[PBE] monoclinic SnPbSi4C3Ge3 [Cm, No. 8] (remark: doubtful: it includes the strain energy of another functional's geometry): energy of mixing from Sn2Si4C3Ge3 and Pb2Si4C3Ge3 in the Cm structure = 103.2 meV/atom